DFT results

According to PBEsol, TaSn (No. 198) has a density of states N(E) averaged over approximately E_F ± 0.2 eV of 0.371 states/eV per atom, a shear modulus (VRH average) of 50.09 GPa, a Young's modulus (Voigt–Reuss–Hill average) of 135.9 GPa, an elastic stiffness constant C11 of 247.2 GPa, an elastic stiffness constant C12 of 114.0 GPa and an elastic stiffness constant C44 of 41.34 GPa.
According to r2SCAN+D4, Ca6Mg2O (No. 225) has a density of states N(E) averaged over approximately E_F ± 0.2 eV of 0.722 states/eV per atom.
At the RS-DDH level, ordered Mg0.5Cd0.5S (No. 156) (-3% uniaxial strain along [1-100]) shows a calculated energy gap of 3.27 eV.
At the HSE06 level, Ga2AlB3N2P4 (Cm) shows a calculated energy gap of 1.06 eV.
According to HSE06, HfTiIr2Zn2Ga2 (P-4m2) has a cell volume per atom of 15.1 Å3/atom.
According to PBEsol, RhCo2Al4 (No. 166) has a cell volume per atom of 13.2 Å3/atom.
According to optB88-vdW, FeGa2Se4 (No. 111) (remark: not the ground state) has a density of states N(E) averaged over approximately E_F ± 0.2 eV of 0.302 states/eV per atom, a spin polarisation near the Fermi level of -96.81 % and a maximum atom-resolved spin moment of 3.203 Bohr magnetons.
At the r2SCAN+D3(BJ) level, 1T-niobium ditelluride (+2.25% uniaxial strain along [11-20]) shows a ⟨ε_⊥⟩ of -0.571 %.
At the HSEsol level, MgNi2Al (No. 194) shows a density of states N(E) averaged over approximately E_F ± 0.2 eV of 0.336 states/eV per atom.
At the PET-OMAD-S (machine-learned potential) level, L12 Ni3Sn (No. 221) shows a shear modulus (VRH average) of 83.64 GPa, a Young's modulus (Voigt–Reuss–Hill average) of 216.2 GPa, an elastic stiffness constant C11 of 259.3 GPa, an elastic stiffness constant C12 of 131.1 GPa, an elastic stiffness constant C44 of 99.94 GPa and a highest zone-center phonon frequency of the computed cell of 274.0 cm-1.
At the PET-OMat-S (machine-learned potential) level, Sc2Co3Al (No. 166) shows a lowest optical-branch frequency at the BZ center (negative for an imaginary mode) of 84.56 cm-1.
At the mBEEF level, ordered Sc4ZrZn0.5Hg0.5 (No. 139) shows a density of states N(E) averaged over approximately E_F ± 0.4 eV of 1.263 states/eV per atom.
At the HSE12 level, L12 Ni3Co (Pm-3m) shows a density of states N(E) averaged over approximately E_F ± 0.4 eV of 0.374 states/eV per atom, a spin polarisation near the Fermi level of -43.15 % and a maximum atom-resolved spin moment of 2.208 Bohr magnetons. In the lab, Ni3Co (Fm-3m) shows an ordered moment of 1.9 μB (for Co, neutron diffraction).
According to r2SCAN, cubic mercury telluride (No. 216) (-1% uniaxial strain along [110]) has an elastic strain energy of 0.363 meV atom⁻¹ and a σ (uniaxial, tension positive) of -0.351 GPa.
At the SevenNet-0 (machine-learned potential) level, Hf2RhAu3 (No. 99) (-0.5% uniaxial strain along [110]) (remark: without LO-TO splitting) shows a top zone-centre optical mode of 159 cm-1.
According to PBEsol, NaAgLiSb (No. 186) has an elastic-constant Debye temperature T_D of 223.2 K.